crystal, symmetry, system, method, remark, result
CaF2, Fm-3m, "cleavage on the (111) plane, fluorite-type structure, cut between atomic planes 1.57 Å apart, with F outermost on both sides", DFT (r2SCAN), on a k-mesh that may miss the band edges, calculated Eg with the two halves rigidly pulled apart by 1.05 Å 7.47 eV; calculated Eg with the two halves rigidly pulled apart by 1.4 Å 7.31 eV; calculated Eg with the two halves rigidly pulled apart by 1.9 Å 7.18 eV; calculated Eg with the two halves rigidly pulled apart by 2.6 Å 7.16 eV; calculated Eg with the two halves rigidly pulled apart by 3.6 Å 7.25 eV
silicon (100) surface in the 2×1 reconstruction with one hydrogen atom at each end of every dimer, -, "etch step (*Si)2(*SiH)Si(NH2) + H2O(g) → (*Si)2Si(NH2)(OH) + *SiH2 (H2O breaking the Si-Si dimer bond), 1.18 nm² cell", transition-state theory on RPBE//r2SCAN+rVV10, r2SCAN+rVV10 missed its lab check on barriers, log10(r/s⁻¹) for barrier crossing per vacant site from the gas at 1 Torr and 25 °C -24.0; log10(r/s⁻¹) for barrier crossing per vacant site from the gas at 1 Torr and 250 °C -12.9; log10(r/s⁻¹) for barrier crossing per vacant site from the gas at 1 Torr and 600 °C -6.9
pristine (100) surface of TiN, -, "reaction [C5H4N]* + Ru(tmm)(CO)3 → [C5H4N]Ru(tmm)(CO)2* + CO (Ru(tmm)(CO)3 = tricarbonyl(trimethylenemethane)ruthenium) at a full inhibitor layer of pyridine (bound by pyridine → C5H4N* + ½ H2; 4.5 per nm²), 1.78 nm² cell", optB88-vdW//r2SCAN+rVV10, "not checked against measurements; from a constrained structure, not a true saddle", ETS − E(separated reactants) 6.30 eV
monolayer of WS2, -, "recoil ejection of S from the surface, kick 25° from the outward normal at a random open azimuth to the S atom, which has 3 S-W bonds to the surface and is outermost, 1.39 nm² cell at 0 K", RPBE on r2SCAN geometries, not checked against measurements, "unrelaxed binding energy of S (cost of removal as a neutral atom, all atoms fixed) 5.58 eV"
"hydroxylated m-HfO₂(-111) [2.3 terminal + 2.3 bridging OH nm⁻², 3.1 OH nm⁻² → F]", -, "removal of one surface atom as HfF4(g), 1.31 nm² cell", HSE06//r2SCAN+rVV10, not checked against measurements; an upper bound, "minimum removal energy over the sites sampled, any ligands coming from the surface 5.78 eV"
amorphous In-Ga-Zn-O (In:Ga:Zn = 10:1:1), -, "O atom (of a hydroxyl; neighbours Zn at 2.16 Å (which has 4 O), In at 2.31 Å (6 O), In at 2.34 Å (6 O); H at 0.980 Å; 0.98 Å from the defect) at interstitial H (charge -1; as a hydroxyl; nearest metals Zn at 2.5 Å, In at 2.6 Å, In at 2.6 Å, In at 3.0 Å and In at 3.3 Å)", DFT (r2SCAN), "not checked against measurements; a learned potential made the glass; it may ionize in a larger cell; metals trap two of the electrons, and in HSE06 such forms are almost never as stable as charge +1; without the cell's charged background, about 0.2 eV higher per unit of positive charge; with the core hole its sign may differ", "initial-state contribution to the O 1s binding energy shift from the average over O atoms in the defect-free film 0.59 eV; O 1s BE shift (initial state only, same atom, defective minus pristine) 1.09 eV"
monoclinic (P21/c) ZrO2 with N on 3.12% of the anion sites and H on 3.12% of the anion sites, -, "stress-free, Zr32O60N2H2 cell", r2SCAN+rVV10, not checked against measurements, Hill-averaged bulk modulus 194 GPa; Hill-averaged shear modulus 93 GPa
monoclinic (P21/c) ZrO2 with Se on 6.25% of the anion sites, -, "stress-free, Zr32O60Se4 cell", DFT (PBEsol), not checked against measurements, shortest pseudocubic lattice parameter 5.222 Å; intermediate axis length of the pseudocubic unit cell 5.258 Å; longest pseudocubic lattice parameter 5.297 Å
t-phase ZrO₂ (P42/nmc) with 6.25 cation % Y filled layer by layer into adjacent cation planes stacked along [010] of the polar phase and compensating vacancies at 1.56% of the O positions, -, "stress-free, Zr30Y2O63 cell", hybrid DFT (HSE06), not checked against measurements, shortest pseudocubic lattice parameter 5.093 Å; intermediate axis length of the pseudocubic unit cell 5.096 Å; longest pseudocubic lattice parameter 5.184 Å
MgSiO₃ with an amorphous structure, -, "reaction Si-O + NH3 → Si-NH2 + H-O of one molecule with one Si-O bond, at one 1.61 Å bond picked as typical, with the attacked Si bonded to 4 O, and the leaving O to 1 Si and 3 Mg at angles of 82°, 99° and 113° to the bond", PBE0-D3(BJ) on r2SCAN+rVV10 geometries, a learned potential made the glass; the attacked bond doesn't fully break, "calculated Eg (Γ point, TS) 6.28 eV; calculated supercell band gap at Γ in the product state 6.35 eV"
the aqueous oxidation of the Ge-Sn bond of GeF3-SnH3 (a cluster model of GeSn) by peracetic acid, -, "3 further explicit waters, etchant at 1 mol/L, multistep oxidation", ωB97M-V/SMD//B3LYP-D4, this method missed its lab check, "ΔG of the reactant complex vs. separated reactants (25 °C) 26.0 kJ/mol; G_rel of the first intermediate (uncleaved bond) at 25 °C, referenced to the free reactants 22.0 kJ/mol; Gibbs energy of the second transition state relative to the separated reactants (Sn-O forms, Ge-Sn breaks and H transfer, 25 °C) 56.0 kJ/mol; free energy of INT2 (bond broken, no replacement group bound) with respect to the isolated reactants at 25 °C 21.9 kJ/mol; relative Gibbs energy of the third transition state (hydrogen transfer, 25 °C, separated reactants = 0) 44.0 kJ/mol; Gibbs energy of the third intermediate relative to the separated reactants (with the bond broken and nothing in its place, 25 °C) 14.1 kJ/mol"
dissociation of CBrI into CI and Br in the gas phase, -, -, CCSD(T)//ωB97X-D3(BJ), not checked against measurements, BDE at 0 K 2.67 eV
Si dangling bond (backed by three N) near the interface of SiO2 on Si3N4 (model 2), -, 2.4 Å into the amorphous Si3N4 from interface 2, TASK, one site in one model; the same calculation in HSE06 missed its lab check, 0/-1 CTL referenced to the VBM of amorphous Si₃N₄ 2.31 eV
SiC, P63mc, "V on Si's site at the stacking fault (4,1) on (0001), 4H polytype, Zhdanov numbers counted towards the Si face, charge +1, relative to its cubic site in the bulk on the polar fault's lower-energy side", PBEsol on rescaled r2SCAN geometries (VASP), not checked against measurements; uncertain by about 0.005 eV from the potential step across the fault, site energy at 0.3 Å from the fault center toward the cation face (cubic stacking) 0.060 eV; site energy at 2.2 Å from the fault center toward the anion face (cubic stacking) 0.015 eV; site energy at 4.7 Å from the fault center toward the anion face (cubic stacking) 0.001 eV
bare alpha-Al₂O₃ (0001), -, "C atom (bonded to 2 H, C and Zn, and to Al of the surface; C-C 1.54 Å, C-Zn 2.02 Å, C-surface Al 2.31 Å) of intact adsorbed ZnEt2, coverage 0.73 per nm²", r2SCAN ΔSCF on r2SCAN+rVV10 geometries, "its lab check passed, but had no case like this; at best metastable, as a reacted form is lower", BE(C 1s) relative to E_vac of the surface prior to adsorption (single-line experimental calibration) 290.05 eV
bulk SnO₂ (P42/mnm) in which Si substitutes for 6.25 mol% of the Sn (dopant density 1.7×10²¹ cm⁻³), -, "periodic array of neutral dopants, at the undoped r2SCAN lattice, no spin-orbit coupling", TASK on r2SCAN geometries, not checked against measurements, "dopant scattering strength for electrons 1.90 eV from the band edge at scattering vector 0.82 Å⁻¹, as rms matrix element times cell volume 49 eV Å³"
amorphous Ga-Zn-O with Ga:Zn = 5:1, -, "Ga atom (bonded to 4 O; 2.40 Å from the defect) at interstitial H (charge -1; as a hydroxyl; nearest metals Ga at 2.4 Å, Ga at 2.6 Å, Ga at 2.6 Å, Ga at 2.8 Å and Zn at 2.8 Å)", HSE06 on r2SCAN geometries, "such values missed their lab check; a learned potential made the glass; it may ionize in a larger cell; metals trap two of the electrons, and in HSE06 such forms are almost never as stable as charge +1; includes a lasting rearrangement of the glass", nuclear quadrupole coupling constant C_Q of ⁷¹Ga 8.1 MHz
single Ir adatom at a B-type step on Ir(111) with Ru in every other edge site, -, -, RPBE, the same calculation in r2SCAN+rVV10 missed its lab check on barriers; the added element's arrangement is assumed, "upper-terrace diffusion barrier (hopping) 0.408 eV; migration barrier along the step bottom, by hopping 0.827 eV; energy barrier for an adatom at the upper step edge to hop down to the lower terrace 0.350 eV; ES barrier for descent by hopping, E_saddle(step) − E_saddle(terrace) -0.339 eV; downhill exchange barrier at the step, from the upper edge 0.595 eV; ES barrier for descent by exchange, E_saddle(step) − E_saddle(terrace) -0.094 eV"
fivefold-coordinated site on ScF₃(100), -, "reaction Sc(py)* + pyridine(g) → Sc(py)2* (py = pyridine) at a top Sc atom (originally bonded to 5 F), 1.62 nm² cell", HSE06-D3(BJ)//r2SCAN+rVV10, not checked against measurements; a state may be metastable, energy of reaction for ligand uptake -0.21 eV
tantalum nitride, P-6m2, "free-standing (0001) slab, 0.72 nm thick,, 5 atomic layers, both faces Ta-terminated, with 6.7 N atoms/nm² adsorbed in an ordered layer on the top face", DFT (r2SCAN), -, "relaxed d_1,2 (top layer = 1) 1.528 Å; relaxed d_2,3 (top layer = 1) 1.413 Å; relaxed d_3,4 (top layer = 1) 1.420 Å"
niobium nitride, P-6m2, migration of the silicon interstitial, DFT (r2SCAN), not checked against measurements, "activation energy for migration within the (001) plane 2.10 eV; upper bound on the migration barrier for three-dimensional diffusion 2.96 eV; formation energy of the highest transition state for Si migration, referenced to bulk Si 10.47 eV"
pair of neutral Sb and Xe atoms in vacuum, -, lowest electronic state found, scalar-relativistic r2SCAN, -, energy of the highest occupied orbital at an internuclear distance of 3.75 Å -5.53 eV; energy of the highest occupied orbital at an internuclear distance of 4 Å -5.67 eV
RhSi, Pnma, "B migration by the interstitial mechanism, in the fastest direction, along [100], under 1 bar each of B2H6 and H2, as if the solution stayed dilute and no compound formed", RPBE + harmonic transition-state theory on rescaled r2SCAN geometries and vibrations, "not checked against measurements; beyond the dilute limit, so only a formal value", base-10 logarithm of the permeability in atoms per meter per second at 800 °C 17.7
"hole-induced peroxide defect in amorphous Ga₂O₃ (self-trapped holes, net charge +2)", -, "on atoms within a few Å of an O site at the top of the valence band, originally bonded to Ga at 1.81 Å, Ga at 1.90 Å, Ga at 1.94 Å, Fermi level at the conduction band minimum, against the perfect film", hybrid DFT (HSE06), "a learned potential made the glass; not checked against measurements, and a related check on crystals missed; one site in one model; includes a lasting rearrangement of the glass", defect formation energy E^f[X^q] for q = +2 5.34 eV